Formula & Symmetry & Case & Method & Remark & Result \\
\hline
Ge (germanium) & Fd$\bar{3}$m, #227 & B_Ge at the ISF on the (111) plane, defect charge -1, its bulk site taken as zero & HSE06 on r2SCAN geometries (VASP) & not checked against measurements & segregation energy in a hexagonally stacked layer 0.4 Å from the fault centre 0.074 eV; segregation energy in a hexagonally stacked layer 2.9 Å from the fault centre 0.065 eV; relative energy of the site with local cubic stacking at a distance of 3.7 Å from the middle of the fault 0.014 eV \\
SiC (silicon carbide) & P6$_{3}$mc, #186 & substitutional Zr on the Si site at the (6,2) double Shockley stacking fault on the (0001) plane, 4H, Zhdanov notation read toward the Si face, charge state 0, relative to the same defect on the bulk cubic site & HSE06 on r2SCAN geometries (VASP) & not checked against measurements & site energy at 0.9 Å from the fault center toward the anion face (cubic stacking) 0.223 eV; site energy ΔE in a cubic stacking environment, 1.6 Å from the centre of the planar defect towards the cation-terminated face 0.222 eV; site energy ΔE in a cubic stacking environment, 4.1 Å from the centre of the planar defect towards the cation-terminated face 0.214 eV \\